Crystal  Symmetry  Theory  Remark  Result
hexagonal Ni3SrGe2  No. 194  RPBE + Boltzmann transport  the same calculation in r2SCAN missed its lab check  EMFP at 295 K, ∥ a (ρλ product / phonon-limited resistivity) 9.23 nm; electron mean free path λ along c at 295 K, from the ρλ product and the phonon-limited resistivity 5.03 nm; electron mean free path along [100], weighted by contribution to the current, at 295 K 9.65 nm; current-weighted electron MFP along c at 295 K 7.06 nm
L12 Al3Zr  Pm-3m  RPBE + Boltzmann transport  the same calculation in r2SCAN missed its lab check  electron mean free path λ at 295 K, from the ρλ product and the phonon-limited resistivity 9.40 nm; current-weighted average mean free path of electrons at 295 K 9.90 nm
half-Heusler MgPdSb  F-43m  PBEsol + Boltzmann transport  the same calculation in r2SCAN missed its lab check  electron mean free path λ at 295 K, from the ρλ product and the phonon-limited resistivity 11.5 nm; current-weighted average mean free path of electrons at 295 K 12.1 nm
cubic Ni2LiSi  No. 225  RPBE + Boltzmann transport  the same calculation in r2SCAN missed its lab check  electron mean free path λ at 295 K, from the ρλ product and the phonon-limited resistivity 9.51 nm; current-weighted average mean free path of electrons at 295 K 12.8 nm
tetragonal Co2HfSi2  No. 139  r2SCAN + spin-orbit coupling + Boltzmann transport  the same calculation in r2SCAN missed its lab check  EMFP at 295 K, ∥ a (ρλ product / phonon-limited resistivity) 9.31 nm; electron mean free path λ along c at 295 K, from the ρλ product and the phonon-limited resistivity 11.2 nm; electron mean free path along [100], weighted by contribution to the current, at 295 K 10.8 nm; current-weighted electron MFP along c at 295 K 11.9 nm
AlTa2C MAX phase  No. 194  r2SCAN + Boltzmann transport  this method missed its lab check  EMFP at 295 K, ∥ a (ρλ product / phonon-limited resistivity) 10.5 nm; electron mean free path λ along c at 295 K, from the ρλ product and the phonon-limited resistivity 8.96 nm; electron mean free path along [100], weighted by contribution to the current, at 295 K 11.5 nm; current-weighted electron MFP along c at 295 K 9.64 nm
cubic Au  No. 225  RPBE + Boltzmann transport  -  electron mean free path λ at 295 K, from the ρλ product and the phonon-limited resistivity 26.8 nm; current-weighted average mean free path of electrons at 295 K 27.7 nm
rocksalt TaC  No. 225  PBEsol + Boltzmann transport  the same calculation in r2SCAN missed its lab check; the phonons aren't converged; the mean free path is too short for Boltzmann transport to be reliable  electron mean free path λ at 295 K, from the ρλ product and the phonon-limited resistivity 4.52 nm; current-weighted average mean free path of electrons at 295 K 4.68 nm
half-Heusler SnAuMg  -  r2SCAN + spin-orbit coupling + Boltzmann transport  the same calculation in r2SCAN missed its lab check  electron mean free path λ at 295 K, from the ρλ product and the phonon-limited resistivity 14.9 nm; current-weighted average mean free path of electrons at 295 K 15.6 nm
orthorhombic CoW2B2  No. 71  r2SCAN + Boltzmann transport  this method missed its lab check  EMFP at 295 K, ∥ a (ρλ product / phonon-limited resistivity) 5.76 nm; b-axis electron mean free path at 295 K, ρλ/ρph 6.16 nm; electron mean free path λ along c at 295 K, from the ρλ product and the phonon-limited resistivity 5.94 nm; electron mean free path along [100], weighted by contribution to the current, at 295 K 6.06 nm; current-weighted electron MFP along b at 295 K 6.67 nm; current-weighted electron MFP along c at 295 K 6.36 nm
Cu2Cd Laves phase  P63/mmc  PBEsol + Boltzmann transport  the same calculation in r2SCAN missed its lab check  EMFP at 295 K, ∥ a (ρλ product / phonon-limited resistivity) 14.1 nm; electron mean free path λ along c at 295 K, from the ρλ product and the phonon-limited resistivity 13.2 nm; electron mean free path along [100], weighted by contribution to the current, at 295 K 16.0 nm; current-weighted electron MFP along c at 295 K 14.2 nm
cubic InCu4Ca  No. 216  RPBE + Boltzmann transport  the same calculation in r2SCAN missed its lab check  electron mean free path λ at 295 K, from the ρλ product and the phonon-limited resistivity 7.87 nm; current-weighted average mean free path of electrons at 295 K 8.92 nm
hexagonal Ni4LuB  No. 191  r2SCAN + spin-orbit coupling + Boltzmann transport  the same calculation in r2SCAN missed its lab check  EMFP at 295 K, ∥ a (ρλ product / phonon-limited resistivity) 8.34 nm; electron mean free path λ along c at 295 K, from the ρλ product and the phonon-limited resistivity 8.73 nm; electron mean free path along [100], weighted by contribution to the current, at 295 K 9.88 nm; current-weighted electron MFP along c at 295 K 9.51 nm
D022-Ga3Ti  No. 139  PBEsol + Boltzmann transport  the same calculation in r2SCAN missed its lab check  EMFP at 295 K, ∥ a (ρλ product / phonon-limited resistivity) 12.5 nm; electron mean free path λ along c at 295 K, from the ρλ product and the phonon-limited resistivity 12.2 nm; electron mean free path along [100], weighted by contribution to the current, at 295 K 13.3 nm; current-weighted electron MFP along c at 295 K 12.7 nm
hexagonal Zn5Ca  No. 191  r2SCAN + Boltzmann transport  this method missed its lab check  EMFP at 295 K, ∥ a (ρλ product / phonon-limited resistivity) 8.82 nm; electron mean free path λ along c at 295 K, from the ρλ product and the phonon-limited resistivity 12.0 nm; electron mean free path along [100], weighted by contribution to the current, at 295 K 9.63 nm; current-weighted electron MFP along c at 295 K 13.5 nm
B20 RhSi  No. 198  RPBE + Boltzmann transport  the same calculation in r2SCAN missed its lab check  electron mean free path λ at 295 K, from the ρλ product and the phonon-limited resistivity 10.3 nm; current-weighted average mean free path of electrons at 295 K 14.5 nm
B2 RuSc  No. 221  r2SCAN + spin-orbit coupling + Boltzmann transport  the same calculation in r2SCAN missed its lab check  electron mean free path λ at 295 K, from the ρλ product and the phonon-limited resistivity 9.33 nm; current-weighted average mean free path of electrons at 295 K 10.8 nm
rocksalt SnP  -  r2SCAN + spin-orbit coupling + Boltzmann transport  the same calculation in r2SCAN missed its lab check  electron mean free path λ at 295 K, from the ρλ product and the phonon-limited resistivity 9.86 nm; current-weighted average mean free path of electrons at 295 K 10.3 nm
hexagonal Rh3LuB2  No. 191  r2SCAN + spin-orbit coupling + Boltzmann transport  the same calculation in r2SCAN missed its lab check; the mean free path is too short for Boltzmann transport to be reliable  EMFP at 295 K, ∥ a (ρλ product / phonon-limited resistivity) 3.51 nm; electron mean free path λ along c at 295 K, from the ρλ product and the phonon-limited resistivity 3.63 nm; electron mean free path along [100], weighted by contribution to the current, at 295 K 4.62 nm; current-weighted electron MFP along c at 295 K 4.70 nm
D011 NiAl3  -  PBEsol + Boltzmann transport  the same calculation in r2SCAN missed its lab check  EMFP at 295 K, ∥ a (ρλ product / phonon-limited resistivity) 13.2 nm; b-axis electron mean free path at 295 K, ρλ/ρph 11.1 nm; electron mean free path λ along c at 295 K, from the ρλ product and the phonon-limited resistivity 11.3 nm; electron mean free path along [100], weighted by contribution to the current, at 295 K 15.3 nm; current-weighted electron MFP along b at 295 K 12.5 nm; current-weighted electron MFP along c at 295 K 12.7 nm
beta-Pd3Mg  -  PBEsol + Boltzmann transport  the same calculation in r2SCAN missed its lab check  electron mean free path λ at 295 K, from the ρλ product and the phonon-limited resistivity 8.36 nm; current-weighted average mean free path of electrons at 295 K 12.1 nm
cubic RuLu  No. 221  r2SCAN + spin-orbit coupling + Boltzmann transport  the same calculation in r2SCAN missed its lab check  electron mean free path λ at 295 K, from the ρλ product and the phonon-limited resistivity 9.23 nm; current-weighted average mean free path of electrons at 295 K 10.9 nm
tetragonal Pd2LaSi2  No. 139  PBEsol + Boltzmann transport  the same calculation in r2SCAN missed its lab check  EMFP at 295 K, ∥ a (ρλ product / phonon-limited resistivity) 5.51 nm; electron mean free path λ along c at 295 K, from the ρλ product and the phonon-limited resistivity 7.58 nm; electron mean free path along [100], weighted by contribution to the current, at 295 K 6.86 nm; current-weighted electron MFP along c at 295 K 8.33 nm
orthorhombic IrZr  No. 63  r2SCAN + Boltzmann transport  this method missed its lab check  EMFP at 295 K, ∥ a (ρλ product / phonon-limited resistivity) 13.2 nm; b-axis electron mean free path at 295 K, ρλ/ρph 11.2 nm; electron mean free path λ along c at 295 K, from the ρλ product and the phonon-limited resistivity 14.3 nm; electron mean free path along [100], weighted by contribution to the current, at 295 K 13.8 nm; current-weighted electron MFP along b at 295 K 12.9 nm; current-weighted electron MFP along c at 295 K 15.6 nm